Computed values

Q: What does r2SCAN give for YSc2Ge4 (Immm) (remark: without LO-TO splitting)?
A: The top zone-centre optical mode is 260 cm^-1.